{"compound": "amorphous InGaZnO4", "system": "O atom (neighbours Zn at 1.97 Å (which has 4 O), Zn at 1.98 Å (4 O), In at 2.09 Å (5 O), Zn at 2.27 Å (4 O); 2.37 Å from the defect) at an O vacancy (charge 0; the missing O was bonded to 1 In and 3 Zn; nearest metals Zn at 1.7 Å, Zn at 1.9 Å, In at 2.0 Å, Zn at 2.5 Å and Ga at 3.5 Å)", "method": "LAK on r²SCAN geometries", "remark": "such values missed their lab check; a learned potential made the glass; it may ionize in a larger cell", "electric quadrupole coupling constant C_Q of the O-17 nucleus [MHz]": -1.92, "ηQ": 0.66}